compound  symmetry  method  result  experiment
hafnium zirconate  I-4m2, tetragonal  PBEsol  density 6.602 g/cm³; mean distance to the nearest neighbour 2.057 Å; lattice constant a 3.986 Å; lattice constant c 10.56 Å; mean distance from the Zr site to its 6 nearest neighbours 2.092 Å  -
VPtSe4  P-3m1, trigonal  rev-vdW-DF2  density 7.487 g/cm³; mean distance to the nearest neighbour 2.525 Å; lattice constant a 3.635 Å; lattice constant c 10.89 Å; mean distance from the V site to its 6 nearest neighbours 2.541 Å  -
metallic silver  Fm-3m, cubic  PBE  density 10.03 g/cm³; mean distance to the nearest neighbour 2.934 Å; lattice constant a 4.149 Å; mean distance from the Ag site to its 12 nearest neighbours 2.934 Å  density = 10.5 g/cm³ (bulk), a = 4.08 Å (cubic, 300 K)
KAsF6  R-3  PBE  density 2.615 g/cm³; mean distance to the nearest neighbour 1.906 Å; mean distance from the K site to its 6 nearest neighbours 2.737 Å  -